CsTlSrPbF6 (Cmcm, orthorhombic) | PBE0 | volume: 23.2 Å³/atom
Cs2InAlO4 (I-4, tetragonal) | DFT (r2SCAN) | volume: 19.0 Å³/atom
HfNb3Re2B4 (Amm2, orthorhombic) | DFT (r2SCAN) | volume: 12.2 Å³/atom
W4Ni2Rh3Ir7 (Pm) | DFT (r2SCAN) | volume: 14.0 Å³/atom